Calculated properties

At the PET-MAD-S 1.6 (machine-learned potential) level, orthorhombic Sc7Ge2Te2 in Imm2, orthorhombic (under uniaxial strain of +0.75% in the [001] direction) shows a mean atomic volume of 22 Å3/atom.
According to PBEsol+DMFT, V7Ru in I4/mmm (-4.5% uniaxial strain along [001], other dimensions held) has a largest long-lived d-shell local moment in the paramagnetic state of 0.264 μB, a largest instantaneous d-shell magnetic moment of 1.886 μB and a mass enhancement m*/m of 1.248.
According to PBEsol+DMFT, CsCuBr2I in I4/mmm (on the lattice of CsAgBr2I) has a calculated Eg of 0.4 eV.
At the MACE-MPA-0 (machine-learned potential) level, TiCoGeSi in Pmn21 shows an E_f of -0.4 eV per atom.
According to rev-vdW-DF2, CN6O in Pnma (at 4 GPa) has a threshold energy for strong absorption (10 per micrometer) of 3.411 eV, an optical reflectivity at a wavelength of 589 nm of 15.21 %, a real part of the complex refractive index at 589 nm of 2.279, a k at 589 nm of 0.000, a real part of the complex refractive index at 193 nm of 1.451 and a k at 193 nm of 1.687.
At the DFT-r2SCAN level, tetragonal strontium calcium zirconium oxide (Sr3CaZr4O12) in P-42m, tetragonal shows an effective mass of electrons of 0.75 m_0.
At the DFT-r2SCAN level, monoclinic AuAsSe in P2_1/m, monoclinic (1.5 GPa) shows a lattice constant a of 3.972 angstrom, a cell length b of 3.735 angstrom, a lattice parameter c of 8.229 angstrom, a mass density of 9.557 g cm⁻³, an avg. NN distance rNN of 2.542 angstrom and a relative volume variation of -2.523 %.
According to MACE-MPA-0 (machine-learned potential), SrZnGa2 in Cmcm has a frequency of the lowest Γ-point optical mode (negative values denote imaginary frequencies) of 60.51 cm-1.
According to PET-MAD-S 1.6 (machine-learned potential), rhombohedral In4CdSb4Se in R3m, rhombohedral has a compression modulus of 43 GPa.
At the rVV10 level, triclinic C10H20MgO12 in P-1, triclinic shows an effective mass of electrons of 2.05 m_0.
According to DFT-r2SCAN, monoclinic Ir2Ga5 intermetallic in C2/c, monoclinic (under uniaxial strain of -1% in the [010] direction) has a lattice constant a of 13.14 angstrom, a cell length b of 4.730 angstrom, a lattice parameter c of 7.488 angstrom, a mass density of 10.79 g cm⁻³, an avg. NN distance rNN of 2.506 angstrom and a shortest center-to-vertex distance in the Ga coordination polyhedron of 2.464 angstrom.
According to BEEF-vdW, triclinic aluminum sulfide (AlS2) in P-1, triclinic has a compression modulus of 16 GPa.
At the DFT-PBEsol level, tetragonal palladium silver antimonide (Pd2AgSb) in P4/mmm, tetragonal shows an E_f of -0.3 eV per atom.
According to GW (G0W0 from HSE06), monoclinic gallium scandium aluminum oxide (Ga2ScAlO6) in C2/m, monoclinic has a calculated Eg of 4.3 eV.
According to r2SCAN0, C6H16CoN10O8 in P-1 (+3.6% biaxial strain in the (001) plane) has a calculated Eg of 6.4 eV.
At the DFT (LDA) level, orthorhombic Y4Sb3Bi in Pmmm, orthorhombic (remark: doubtful: it includes the strain energy of another functional's geometry) shows a total-energy difference E − E(ordered I4/mmm) of -0.814 meV/atom.
At the DFT-r2SCAN level, Al5InN6 in P2/m shows a mean atomic volume of 9 Å3/atom.
According to SevenNet-0 (machine-learned potential), hexagonal niobium tin carbide (Nb5Sn3C) in P6_3/mcm, hexagonal has an elastic stiffness coefficient c44 of 37.88 GPa, a VRH Poisson's ratio of 0.414, a polycrystalline longitudinal sound velocity of 4.261 km/s, a vt (polycrystal) of 1.629 km/s and a Debye temperature ΘD from the average sound velocity of 209.8 K.
According to TASK, trigonal sodium scandium selenide (NaScSe2) in P3m1, trigonal (remark: doubtful) has an effective mass of electrons of 1.09 m_0.
According to SOGGA, monoclinic I2Br in C2, monoclinic (remark: doubtful) has a hole effective mass (harmonic mean over directions) of 0.967 m_0.
According to DFT-r2SCAN, ScCo2C in P6222 (at 7.5 GPa) has a lattice constant a of 4.657 angstrom, a lattice parameter c of 6.957 angstrom, a mass density of 6.665 g cm⁻³, an avg. NN distance rNN of 2.031 angstrom, a shortest center-to-vertex distance in the C coordination polyhedron of 1.841 angstrom and a distance from carbon to the furthest atom in its first coordination sphere of 1.841 angstrom.
According to DFT-HSE06, tetragonal yttrium tantalum germanide (YTaGe) in I4/mmm, tetragonal has an average DOS within approximately ±0.2 eV of the Fermi level of 0.657 states/eV per atom.
At the revPBE0 level, Cd2Hg2SeTe3 in Cm shows a calculated Eg of 1.1 eV.
According to PBEsol+DMFT, rhombohedral Fe3Pb2 intermetallic in R-3m, rhombohedral (same cell size and shape as Fe3Sn2) has a largest long-lived d-shell local moment in the paramagnetic state of 1.584 μB, a largest instantaneous d-shell magnetic moment of 2.215 μB and a mass enhancement m*/m of 3.945.